Compound; Symmetry; System; Method; Remark; Highest-frequency Γ mode without LO–TO splitting [cm^-1]
PbIn2O4; Ama2, No. 40; -; MACE-MPA-0 (machine-learned potential); without LO-TO splitting; 596
Cs4PtNiH4; P4/mmm, No. 123; -; MACE-MPA-0 (machine-learned potential); without LO-TO splitting; 1878
LiBaBi; P-62m, No. 189; +1% uniaxial strain along [0001]; SevenNet-0 (machine-learned potential); without LO-TO splitting; 197
fluorite-type CoSi2; -; -4.5% biaxial strain in the (001) plane, other dimensions held; LDA; without LO-TO splitting; 429
L12-ordered Au3Cu; -; +1.5% biaxial strain in the (001) plane; PBE; without LO-TO splitting; 151
Ta2NbN3; R32; -1.6% biaxial strain in the (10-10) plane; SevenNet-l3i5 (machine-learned potential); without LO-TO splitting; 597
TiYAl2O6; R32; -; SevenNet-l3i5 (machine-learned potential); without LO-TO splitting; 740
InHgB2C2; P-3m1, No. 164; -; rVV10; without LO-TO splitting; 763
W5Te8; P-3m1, No. 164; -; PET-OMat-S (machine-learned potential); without LO-TO splitting; 203
InGaPSb; Pmm2; -; LDA; without LO-TO splitting; 312
PbAl2ZrO6; Imm2, No. 44; -; MACE-MPA-0+D3(BJ) (machine-learned potential); without LO-TO splitting; 739
Be2RuPt; P4/mmm; +2.4% shear strain between [100] and [001]; PBEsol; without LO-TO splitting; 512